Computed values

non-crystalline In-Ga oxide of metal composition In:Ga = 3:1, O atom (bonded to 2 In and 2 Ga; 3.93 Å from the defect) at interstitial H (charge -1; as a hydroxyl; nearest metals In at 2.5 Å, In at 2.7 Å, In at 2.7 Å, In at 2.7 Å and In at 2.8 Å)
functional: HSE06 on r2SCAN geometries
remark: such values missed their lab check; a learned potential made the glass; it may ionize in a larger cell; metals trap two of the electrons, and in HSE06 such forms are almost never as stable as charge +1
¹⁷O quadrupolar coupling constant C_Q: 2.84 MHz

amorphous phase of InGaZnO4 (3 K/ps quench), O atom (bonded to 2 In, 1 Ga and 1 Zn; 2.27 Å from the defect) at an O vacancy (charge +2; the missing O was bonded to 2 In, 1 Ga and 1 Zn; nearest metals In at 2.0 Å, Zn at 2.1 Å, Ga at 2.3 Å, In at 2.8 Å and In at 2.8 Å)
functional: LAK on r2SCAN geometries
remark: such values missed their lab check; a learned potential made the glass; includes a lasting rearrangement of the glass
¹⁷O quadrupolar coupling constant C_Q: -2.79 MHz

non-crystalline In2O3, O atom (bonded to 3 In; 3.35 Å from the defect) at an O vacancy holding one H (charge +1; as H on metal; the missing O was bonded to 4 In; nearest metals In at 2.2 Å, In at 2.2 Å, In at 2.4 Å, In at 2.6 Å and In at 3.6 Å)
functional: LAK on r2SCAN geometries
remark: such values missed their lab check; a learned potential made the glass; includes a lasting rearrangement of the glass
¹⁷O quadrupolar coupling constant C_Q: 3.49 MHz

amorphous In-Ga-Zn-O (In:Ga:Zn = 2:1:2), O atom (bonded to 2 In and 2 Zn; 3.76 Å from the defect) at interstitial H (charge +1; as a hydroxyl; nearest metals Ga at 2.3 Å, Ga at 2.5 Å, Zn at 2.7 Å, Ga at 3.3 Å and In at 3.3 Å)
functional: HSE06 on r2SCAN geometries
remark: such values missed their lab check; a learned potential made the glass; includes a lasting rearrangement of the glass
¹⁷O quadrupolar coupling constant C_Q: 1.89 MHz

amorphous In-Ga-Zn-O (In:Ga:Zn = 3:1:2), O atom (bonded to 1 In and 2 Zn at 1.92 to 2.04 Å), quenched sample no. 7, free of defects
functional: r2SCAN with semicore states
remark: such values missed their lab check; a learned potential made the glass
¹⁷O quadrupolar coupling constant C_Q: 3.07 MHz

amorphous In-Zn oxide (In:Zn = 1:3), O atom (of a hydroxyl; neighbours Zn at 2.05 Å (which has 4 O), In at 2.21 Å (6 O), Zn at 2.25 Å (5 O); H at 0.989 Å; 0.99 Å from the defect) at interstitial H (charge -1; as a hydroxyl; nearest metals Zn at 2.0 Å, Zn at 2.2 Å, Zn at 2.6 Å, In at 2.6 Å and Zn at 2.7 Å)
functional: LAK on r2SCAN geometries
remark: such values missed their lab check; a learned potential made the glass; it may ionize in a larger cell; metals trap two of the electrons, and in HSE06 such forms are almost never as stable as charge +1
¹⁷O quadrupolar coupling constant C_Q: -4.88 MHz
asymmetry η_Q of the quadrupole coupling tensor: 0.27

amorphous In-Ga-Zn-O (In:Ga:Zn = 2:2:1), O atom (neighbours Ga at 1.80 Å (which has 4 O), Zn at 1.96 Å (4 O), In at 2.16 Å (6 O); H at 2.27 Å; 2.28 Å from the defect) at interstitial H (charge -1; as H on metal; nearest metals In at 1.8 Å, In at 2.0 Å, Ga at 2.8 Å, In at 3.1 Å and Zn at 3.2 Å)
functional: r²SCAN
remark: such values missed their lab check; a learned potential made the glass; usually not the lowest form at this charge
¹⁷O quadrupolar coupling constant C_Q: 5.89 MHz
asymmetry η_Q of the quadrupole coupling tensor: 0.40

amorphous In-Ga-Zn-O (In:Ga:Zn = 5:1:3), O atom (bonded to 1 Ga and 2 Zn at 1.84 to 1.98 Å), quenched sample no. 4, free of defects
functional: LAK on r2SCAN geometries
remark: such values missed their lab check; a learned potential made the glass
¹⁷O quadrupolar coupling constant C_Q: 4.29 MHz

non-crystalline In-Ga oxide of metal composition In:Ga = 1:1, O atom (bonded to 2 In and 2 Ga at 1.89 to 2.30 Å), quenched sample no. 2, free of defects
functional: r2SCAN with semicore states
remark: such values missed their lab check; a learned potential made the glass
¹⁷O quadrupolar coupling constant C_Q: 1.67 MHz

amorphous In-Ga-Zn oxide (In:Ga:Zn = 3:1:1), O atom (bonded to 2 In, 1 Ga and 1 Zn; 3.49 Å from the defect) at an O vacancy holding two H (charge +2; as one H on metal and a hydroxyl; the missing O was bonded to 3 In; nearest metals In at 1.8 Å, In at 2.5 Å, In at 2.7 Å, Zn at 3.3 Å and In at 3.5 Å)
functional: HSE06 on r2SCAN geometries
remark: such values missed their lab check; a learned potential made the glass; the sign means little, as η is near 1
¹⁷O quadrupolar coupling constant C_Q: 2.48 MHz

amorphous In-Ga-Zn-O (In:Ga:Zn = 4:1:1), O atom (bonded to 2 In and 2 Ga; 3.07 Å from the defect) at interstitial H (charge +1; as a hydroxyl; nearest metals In at 2.5 Å, In at 2.6 Å, In at 2.8 Å, Ga at 3.1 Å and In at 3.1 Å)
functional: HSE06 on r2SCAN geometries
remark: such values missed their lab check; a learned potential made the glass
¹⁷O quadrupolar coupling constant C_Q: 3.89 MHz

non-crystalline In-Zn oxide of metal composition In:Zn = 5:1, O atom (bonded to 1 In and 3 Zn; 3.64 Å from the defect) at interstitial H (charge +1; as a hydroxyl; nearest metals Zn at 2.6 Å, In at 2.7 Å, Zn at 2.8 Å, In at 2.9 Å and In at 3.2 Å)
functional: HSE06 on r2SCAN geometries
remark: such values missed their lab check; a learned potential made the glass
¹⁷O quadrupolar coupling constant C_Q: -2.75 MHz